We ran r²SCAN on Ag2F5Mg (Pbcn) and found that its density of electronic states at ε_F is 0.12 per eV per atom. We ran r²SCAN on Ag4BiIn (F-43m) and found that its density of electronic states at ε_F is 0.29 per eV per atom. We ran r²SCAN on Cu4MgPd (F-43m) and found that its density of electronic states at ε_F is 0.33 per eV per atom. We ran r²SCAN on Ga3Mg2 (P4/mbm) and found that its density of electronic states at ε_F is 0.33 per eV per atom.